With r²SCAN molecular dynamics, we obtain for one impact of a neutral 75 eV Ar atom on bare (0001) face of Ru (incident along the normal, on a line that passes 0.77 Å from Ru at the top and 1.30 Å from Ru 2.0 Å below the top, slab at 0 K, depths below the host's highest atom, negative above it) (remark: one trajectory, not a mean) a projectile dNN (t = 19.6 fs) of 1.35 angstrom, a projectile dNN (t = 25 fs) of 1.60 angstrom, a projectile dNN (t = 42.8 fs) of 2.06 angstrom, a projectile dNN (t = 59.3 fs) of 2.29 angstrom, a projectile dNN (t = 74.7 fs) of 3.27 angstrom and a projectile dNN (t = 89.9 fs) of 4.38 angstrom. Calculations on Co(tmeda)(C₂H₅)Cl(ads) + H(ads) → Co(tmeda)Cl(ads) + C₂H₆(ads) on Co(0001) (tmeda: tetramethylethylenediamine) with harmonic transition-state theory on rev-vdW-DF2 (remark: this method missed its lab check on barriers; the barrier may be far too high, as the path may not begin at the reactant's lowest pose; further bonds break past the saddle) yield a log10 of the forward rate constant in s⁻¹ at 200 °C, per site at unit coverages of -1.0, a log10 of the forward rate constant in s⁻¹ at 300 °C, per site at unit coverages of 1.3 and a log10 of the forward rate constant in s⁻¹ at 400 °C, per site at unit coverages of 2.9. With HSE06, we obtain for N on O's site in monoclinic ZrO2 [P21/c] (on the O site with 3 Zr neighbours at a mean 2.09 Å, net spin 0 μB at charge +5 and 1 μB at charge +4) (remark: it has rearranged away from the named sites) an offset ΔQ of the potential energy curve minima for charge states +5 and +4 of 2.29 amu^½ Å and a maximum displacement of any atom between the q = +5 and q = +4 geometries of 0.25 angstrom. With r²SCAN ΔSCF on r²SCAN+rVV10 geometries, we obtain for an F atom (in F6Mo; bonded to Mo, and to Ga of the surface; one of 2 alike) of reacted MoF6 (turned into F6MoO (with O from the slab, on Ga)) on GaN(0001), with OH on three in four of the top Ga atoms and H2O on the rest (coverage 0.95 per nm²) (remark: its lab check passed, but had no case like this; the slab has an unscreened polarization field; the surface is metastable, as it has a lower form; the slab's own field lowers the top's lines by roughly 0.2 eV against the substrate's; other products may be lower) a F 1s binding energy (referenced to the vacuum level of the adsorbate-free surface, calibrated to one measured line) of 689.97 eV.